First-principles data

## ordered Rb₀.₄Na₀.₆Br (C2/m)
r2SCAN+rVV10 results
nearest neighbours (Na–Br): 2.83 Å
nearest neighbours (Rb–Br): 3.38 Å

## Cu₄InSn (F4̄3m)
r²SCAN results
nearest neighbours (Cu–Cu): 2.51 Å
nearest neighbours (Cu–In): 2.95 Å
nearest neighbours (Cu–Sn): 2.95 Å

## Ba₂GeO₂Te₂ (P2₁/m)
r2SCAN+rVV10 results
nearest neighbours (Ge–O): 1.79 Å
nearest neighbours (Ge–Te): 2.54 Å
nearest neighbours (Ba–O): 2.77 Å

## Zr₄AuN₂ (Cmcm)
r²SCAN results
nearest neighbours (Zr–N): 2.26 Å
nearest neighbours (Zr–Au): 2.77 Å

## Na₂Tm₂B₂TeO₁₀ (P2₁/c)
r²SCAN results
nearest neighbours (B–O): 1.35 Å
nearest neighbours (Te–O): 1.90 Å
nearest neighbours (Tm–O): 2.16 Å
nearest neighbours (Na–O): 2.32 Å

## CaCo₄Sb₁₂ (Im3̄)
r²SCAN results
nearest neighbours (Co–Sb): 2.55 Å
nearest neighbours (Ca–Sb): 3.40 Å

## ordered Ca₃In₀.₅Ga₀.₅ (I4/mmm)
r²SCAN results
nearest neighbours (Ca–Ga): 3.24 Å
nearest neighbours (Ca–In): 3.24 Å
nearest neighbours (Ca–Ca): 3.62 Å

## HfCu₄Zn₄ (I4/mmm)
r²SCAN results
nearest neighbours (Cu–Cu): 2.53 Å
nearest neighbours (Cu–Zn): 2.64 Å
nearest neighbours (Hf–Cu): 2.70 Å

## Ra₂HgF₈ (Immm)
r²SCAN results
nearest neighbours (Hg–F): 2.00 Å
nearest neighbours (F–F): 2.57 Å
nearest neighbours (Ra–F): 2.73 Å

## PbCd₃(CO₃)₄ (R32)
r²SCAN results
nearest neighbours (C–O): 1.28 Å
nearest neighbours (Cd–O): 2.24 Å
nearest neighbours (Pb–O): 2.55 Å

## RuIrPd (P3m1)
r²SCAN results
nearest neighbours (Ru–Ir): 2.64 Å
nearest neighbours (Ru–Ru): 2.65 Å
nearest neighbours (Pd–Pd): 2.72 Å

## Na₂PuBr₂Cl₄ (C2/m)
r2SCAN+U results
nearest neighbours (Pu–Cl): 2.62 Å
nearest neighbours (Pu–Br): 2.75 Å
nearest neighbours (Na–Cl): 2.81 Å